orthorhombic As1 P1 Ru2 Y1 [Fmm2] by DFT-LDA → density of states N(E) averaged over approximately EF ± 0.4 eV 0.397 states/eV per atom
trigonal Bi2 O6 Zn1 [P-31m], neutral oxygen vacancy, periodic cell with 27 atoms by r2SCAN meta-GGA → mean outward relaxation of the nearest neighbours around the defect 0.249 Å, max. displacement of host atoms 1.445 Å
triclinic Li1 Na3 O5 W1 [P-1] by r2SCAN meta-GGA → formation energy -2.2 eV per atom
tetragonal Al2 Hf1 V1 [P4/mmm], neutral vanadium vacancy, periodic cell with 32 atoms by vdW-DF-C09 → density of states N(E) averaged over approximately EF ± 0.4 eV 0.789 states/eV per atom
cubic Ag5 Sr1 [F-43m] by r2SCAN meta-GGA → density of states N(E) averaged over approximately EF ± 0.4 eV 0.411 states/eV per atom
BaSrCu2O8 [P1] by r2SCAN meta-GGA → formation energy referenced to the P-1 phases of BaCuO4 and SrCuO4 6.793 meV per atom
orthorhombic Al3 Ga3 Sr4 [Amm2] by DFT (PBEsol) → transverse sound velocity vt of the polycrystalline aggregate 2.624 km s⁻¹, θD from elastic constants 284.1 K
monoclinic hafnium triselenide [P21/m], substitutional ruthenium impurity at the hafnium site, site fraction 1/8 by DFT (PBEsol) (remark: doubtful: it includes the strain energy of another functional's geometry) → substitution energy E_sub 4.5 eV